Calculated properties

Q: What does PET-OMat-S (machine-learned potential) give for TaCr₄C₅ (No. 166)?
A: The elastic stiffness c44 is 164.9 GPa, the isotropic Poisson ratio (VRH) is 0.248, the longitudinal sound velocity vl (polycrystalline) is 7.077 km s⁻¹, the shear sound speed (polycrystalline) is 4.096 km s⁻¹ and the elastic-constant Debye temperature TD is 648.2 K.